Computed values

| formula | space group | system | method | remark | result |
|---|---|---|---|---|---|
| isolated N⁰–Mn⁰ atom pair | - | lowest state found, E(AB) − E(A) − E(B) | scalar-relativistic Hartree-Fock | not checked against measurements | interaction energy (0.4 Å apart) 738.9 eV; interaction energy (0.45 Å apart) 538.4 eV; interaction energy (0.5 Å apart) 391.7 eV; interaction energy (0.6 Å apart) 207.7 eV; interaction energy (0.7 Å apart) 111.4 eV; interaction energy (0.8 Å apart) 62.30 eV |
| pristine Rh(111) surface | - | reaction C5H5* + H* → CpH (ligand's removal by adsorbed hydrogen; following CpH → C5H5* + H*), slab model with a 0.99 nm² lateral cell | rev-vdW-DF2//r²SCAN+rVV10 | not checked against measurements; its electronic state is in doubt; r2SCAN+rVV10's magnetism here may be an artefact | reaction energy (to the separated products) 2.89 eV; reaction energy (to the adsorbed products, before desorption) 0.66 eV; desorption energy of the gaseous product 2.23 eV |
| gas-phase reaction CoI2 → CoI + I | - | - | rev-vdW-DF2//PBE0-D3(BJ) | not checked against measurements; spin-orbit coupling is treated only roughly | reaction enthalpy at 298 K 281.1 kJ/mol |
| amorphous In-Ga-Zn oxide (In:Ga:Zn = 3:1:2) | - | H atom (neighbours Zn at 1.69 Å (which has 3 O), Zn at 1.96 Å (4 O); nearest O at 2.34 and 2.52 Å) with the most spin in its sphere at an O vacancy holding two H (charge +1; as two H on metals; the missing O was bonded to 2 In, 1 Ga and 1 Zn; nearest metals In at 2.1 Å, In at 2.1 Å, Ga at 2.3 Å, Zn at 2.8 Å and Ga at 3.3 Å) | DFT-r2SCAN | a learned potential made the glass; this form is never the stable one in HSE06 | net s spin on the atom (in its PAW sphere) 0.212 electrons |
| As-doped wurtzite AlN (8.33% anion substitution) | - | unstrained Al₄₈N₄₄As₄ supercell | r²SCAN+rVV10 | - | volume per cation site 22.20 Å³; c/a ratio 1.600; mean internal parameter u 0.3824 |
| a-InGaZnO₄ at a low density of 5.24 g/cm³ | - | O atom (bonded to 1 In, 1 Ga and 1 Zn; 2.63 Å from the defect) at interstitial H (charge -1; as H on metal; nearest metals Zn at 1.6 Å, Zn at 1.7 Å, Ga at 3.0 Å, In at 3.1 Å and Zn at 3.1 Å) | DFT-r2SCAN | not checked against measurements; a learned potential made the glass; usually not the lowest form at this charge; includes a lasting rearrangement of the glass; without the cell's charged background, about 0.2 eV higher per unit of positive charge; with the core hole its sign may differ | initial-state O 1s binding-energy shift (relative to its element's mean in the defect-free film) -0.36 eV; initial-state O 1s binding-energy shift (relative to the same atom without the defect) -0.27 eV |
| amorphous multicomponent oxide with In, Ga and Zn cations in a mole ratio of 1:1:2 | - | Zn atom (bonded to 4 O; 3.22 Å from the defect) at an O vacancy holding two H (charge +2; as one H on metal and a hydroxyl; the missing O was bonded to 1 In and 3 Zn; nearest metals Zn at 2.0 Å, Zn at 2.0 Å, In at 2.1 Å, Zn at 2.4 Å and Zn at 3.6 Å) | LAK on r²SCAN geometries | such values missed their lab check; a learned potential made the glass | quadrupole coupling C_Q of ⁶⁷Zn -18.8 MHz |
| bare TiN(100) surface | - | reaction Ru(PhEt)(Et-chd) → Ru(PhEt)* + Et-chd* (Ru(PhEt)(Et-chd) = (1-ethyl-1,4-cyclohexadiene)(ethylbenzene)ruthenium) at a full inhibitor layer of butanal (bound by butanal → C4H7O* + ½ H2; 5.6 per nm²), less one molecule per cell,, 1.78 nm² of surface per supercell | optB88-vdW//r²SCAN+rVV10 | not checked against measurements; a structure isn't fully relaxed; from a constrained structure, not a true saddle | transition-state energy (relative to the separated reactants) 4.22 eV; activation barrier (from the adsorbed state) 5.15 eV; shift of the transition-state energy by the inhibitor (inhibited less uninhibited surface, each at its best site) 4.24 eV |
| tetragonal Mo₅Si₃ | I4/mcm, no. 140 | Si_Mo–V_Mo defect complex | DFT-r2SCAN | this method missed its lab check on diffusion in compounds | effective formation energy (stoichiometric crystal at 300 °C) 3.03 eV |
| isolated Tc⁰–I⁰ atom pair | - | lowest-energy state found, zero impact parameter, as a function of c.m. collision energy | scalar-relativistic PBE0 | not checked against measurements | distance of closest approach (at 1 eV) 1.987 Å; distance of closest approach (at 3 eV) 1.906 Å; distance of closest approach (at 10 eV) 1.740 Å; distance of closest approach (at 30 eV) 1.523 Å; distance of closest approach (at 100 eV) 1.238 Å; distance of closest approach (at 300 eV) 0.972 Å |
| β-Si3N4(0001) with 6.0 OH and 6.0 NH per nm² | - | reaction O-H* + Hf(NO3)4 → O-Hf(NO3)3* + HNO3, 1.50 nm² cell, gas at 10 Pa | transition-state theory on r²SCAN+rVV10 | not checked against measurements; the slab has a lower form | Arrhenius activation energy of desorption of the gaseous product (250 °C) 0.76 eV; log10 of the prefactor of desorption of the gaseous product in s⁻¹ (250 °C) 19.1; log10 of the rate constant of desorption of the gaseous product in s⁻¹ (250 °C) 11.8 |
| amorphous ternary oxide containing indium and gallium in a mole ratio of 1 to 5 | - | O atom (neighbours Ga at 2.00 Å (which has 3 O), Ga at 2.04 Å (5 O), Ga at 2.05 Å (4 O), In at 2.21 Å (5 O); 2.58 Å from the defect) at an O vacancy holding one H (charge +1; as H on metal; the missing O was bonded to 3 Ga; nearest metals Ga at 2.0 Å, Ga at 2.2 Å, Ga at 2.7 Å, Ga at 3.0 Å and Ga at 3.3 Å) | DFT-r2SCAN | not checked against measurements; a learned potential made the glass; includes a lasting rearrangement of the glass; without the cell's charged background, about 0.2 eV higher per unit of positive charge; with the core hole its sign may differ | initial-state O 1s binding-energy shift (relative to its element's mean in the defect-free film) 0.82 eV; initial-state O 1s binding-energy shift (relative to the same atom without the defect) 1.14 eV |
| tetragonal MoSi₂ | I4/mmm, no. 139 | Ag interstitial (Agᵢ) | PBEsol on r²SCAN geometries | not checked against measurements; may not be converged with the cell's size | solution energy (against bulk Ag) 6.39 eV |
| Si₀.₅Ge₀.₅(100) 2×1 with a single Cl bonded to each dimer atom | - | etch step (*Si)2GeCl2 + Cl(g) → (*Si)GeCl3 + *Si• (Cl• breaking the Ge-Si back bond, from the Ge side; once the site has reacted with 1 Cl2), four-coordinate germanium site, initial bond distances 2.14 and 2.24 Å to chlorine, 2.37 and 2.46 Å to silicon, 1.22 nm² cell | r²SCAN+rVV10 | not checked against measurements; includes the strain of a crowded layer; one random arrangement of the alloy; without the halogen atom's spin-orbit coupling | adsorption energy before reaction (negative if bound) -0.29 eV |
| gaseous CF3I | - | name: trifluoroiodomethane | ωB97X-D3(BJ) | - | Hirshfeld charge on the C atom 0.18 e; Hirshfeld charge on each F atom -0.07 e; Hirshfeld charge on the I atom 0.04 e |
| rhombohedral HgS₂Ta | R3̄m, no. 166 | cell and coordinates from the r²SCAN meta-GGA | PBEsol + Boltzmann transport with a constant mean free path | not checked against measurements; without dispersion, so weakly bound layers or chains may lie too far apart; the lattice has imaginary phonons at 295 K in one or more functionals | transverse orbital magnetoresistance Δρ/ρ (averaged over three axes, with field times mean free path at 100 T nm) 0.72 %; transverse orbital magnetoresistance Δρ/ρ (averaged over three axes, with field times mean free path at 1000 T nm) 27 %; longitudinal orbital magnetoresistance Δρ/ρ (averaged over three axes, with field times mean free path at 100 T nm) 0.29 %; longitudinal orbital magnetoresistance Δρ/ρ (averaged over three axes, with field times mean free path at 1000 T nm) 14 % |